Formula  Method  Remark  Segregation energy relative to the most stable site in bulk W (negative = favourable) [eV]
B diffusion along the Σ3 (110) twist grain boundary in bcc W  r2SCAN  this method missed its lab check  -1.65